Calculations on WSO2 in No. 123 with vdW-DF-C09 yield a calculated bandgap of 0.00 eV.

With PBEsol, we obtain for a lead-on-tin substitution (Pb_Sn) (next to 4 S and 2 Se) in a sheet of HfSn2S3Se3 (x_Pb = 10%) an electron affinity of 5.76 eV.

With r2SCAN, we obtain for the neutral barium vacancy (V_Ba) in BaFeRhP2 in No. 119 (25-atom host supercell) a maximum host-atom displacement of 0.227 angstrom.

Calculations on an iron-on-copper substitution (Fe_Cu) in RhCuSe4 in No. 10 (1 in every 4 substituted) with r²SCAN+rVV10 (remark: doubtful: it includes the strain energy of another functional's geometry) yield a substitution energy E_sub of 0.06 eV.

With GW (G0W0@r²SCAN), we obtain for Li5AgO4 in No. 12 a strong-absorption onset (α = 10 μm⁻¹) of 4.300 eV, a 589 nm reflectivity of 10.73 %, an index of refraction at 589 nm of 1.974, an extinction coefficient k at 589 nm of 0.000, an index of refraction at 193 nm of 1.619 and an extinction coefficient k at 193 nm of 1.229.

Calculations on the (100) face of Fe5Pt5Pd2 in No. 12 (6.0 Å slab) with r2SCAN yield a density of states within about 0.2 eV of the Fermi energy of 0.737 states/eV per atom, a spin polarization near the Fermi level of -45.91 % and a max. atomic spin moment ms of 3.412 Bohr magnetons.

Calculations on Al4Ga3B3P8As2 in No. 8 with MACE-MPA-0 (machine-learned potential) yield a longitudinal sound velocity vl (polycrystalline) of 6.432 km s⁻¹, a polycrystalline shear wave velocity of 3.447 km s⁻¹ and a θD from elastic constants of 434.3 K.

Calculations on CsBr3 in Pnma with HSE06 yield a calculated bandgap of 3.51 eV.

Calculations on MgMn2SnO6 in No. 146 with HISS (remark: doubtful) yield a calculated largest eigenvalue gap in the neighborhood of the Fermi level of 1.784 eV.

Calculations on the neutral molybdenum vacancy (V_Mo) (next to 5 Se and 1 Te) in TaMo3Se7Te in No. 8 (24-atom host supercell) with r2SCAN yield a density of states within about 0.4 eV of the Fermi energy of 0.409 states/eV per atom.

With WC, we obtain for the (100) face of BaFeRhAs2 in No. 119 (7.9 Å slab) a magnetic moment of 0.32 μB per atom.

With HISS, we obtain for TaNbW2 in F-43m a B0 of 269 GPa.

Calculations on the (11-20) face of Al5PAsSb3 in No. 160 (6.3 Å slab) with HSE06 yield an electron affinity of 4.82 eV.

Calculations on FeCo4Al5 in No. 123 with TM (remark: doubtful: it includes the strain energy of another functional's geometry) yield an enthalpy of formation of -0.56 eV atom⁻¹.

With optB88-vdW, we obtain for the (11-20) surface of KIrS2 in P-3m1 (7.3 Å film) (remark: doubtful: it includes the strain energy of another functional's geometry) an E_surf of 1.05 J m⁻².

Calculations on YbAg2Si2 in I4/mmm with PBEsol (remark: doubtful: the average over energy may be far from the value at the Fermi level itself, and can even change the other way) yield a density of states within about 0.4 eV of the Fermi energy of 2.418 states/eV per atom.

Calculations on a germanium-on-aluminum substitution (Ge_Al) in ZrNbAlC in No. 164 (1 in every 8 substituted) with r2SCAN yield a lattice constant a of 3.217 angstrom, a lattice parameter c of 14.14 angstrom, a mean distance between the dopant and its 12 nearest neighbours of 3.068 angstrom and a per-atom volume change ΔV/V0 of -0.486 %.

Calculations on AsSeCl in No. 11 with PBEsol+D3(BJ) yield an atomic volume of 22.4 A^3/atom.

Calculations on a selenium-on-tellurium substitution (Se_Te) (site 1 of 3) in Sc4SiTe3 in No. 13 (1 in every 12 substituted) with TM yield a density of states within about 0.4 eV of the Fermi energy of 0.451 states/eV per atom.

With PBEsol, we obtain for the (010) surface of Rb4IrO4 in C2/m (6.5 Å film) (remark: doubtful: two programs disagree under PBEsol) an electron affinity of 0.87 eV.

With r2SCAN, we obtain for a (100) film of Cu5Zn2Al (~7 Å thick ({110} of the parent tetragonal lattice)) (remark: doubtful) a density of states within about 0.2 eV of the Fermi energy of 0.372 states/eV per atom.

Calculations on the (11-20) face of Ti2Ir3Sn2 in No. 160 (8.8 Å slab) with r2SCAN yield an E_surf of 1.43 J m⁻².

Calculations on a neutral germanium antisite on the arsenic site (Ge_As) in BeCdGe2As4 in No. 82 (32-atom host supercell) with r2SCAN yield an average outward relaxation of the first-neighbor shell around the defect of -0.006 angstrom and a maximum host-atom displacement of 0.083 angstrom.

With r2SCAN, we obtain for Rb2SnTe5 in No. 69 a lattice parameter c of 15.73 angstrom.

With PBEsol, we obtain for the (110) face of Sr2InSn in No. 225 (5.6 Å slab) a calculated bandgap of 0.00 eV.

With LDA, we obtain for AgTaSeS2 in Cmcm (remark: doubtful: it includes the strain energy of another functional's geometry) an enthalpy of formation of -0.76 eV atom⁻¹.

With HSE06, we obtain for a (101) film of RbIF (approximately 8 Å thick, indexed in the ordered unit cell, with Na on the outermost Rb sites) a VBM depth below vacuum of 5.95 eV.

With PET-OMat-S (machine-learned potential), we obtain for the (100) face of Li4OBr2 in No. 139 (3.9 Å slab) an E_surf of 0.29 J m⁻².

With PBEsol, we obtain for Al substituting for Pt in CoPtNi2 in P4mm (1 in 8) a substitution energy E_sub of -1.72 eV.

Calculations on UFe2B6 in Immm with PBEsol yield a density of states within about 0.4 eV of the Fermi energy of 0.753 states/eV per atom, a spin polarization near the Fermi level of 18.00 % and a max. atomic spin moment ms of 0.729 Bohr magnetons.

With optPBE-vdW, we obtain for the (100) face of LaRhNiSnAs in No. 129 (12.8 Å slab) (remark: doubtful: it includes the strain energy of another functional's geometry) an E_surf of 0.96 J m⁻².

With PBEsol, we obtain for the (10-10) face of CaScSe2 in No. 166 (6.8 Å slab) an E_surf of 1.15 J m⁻².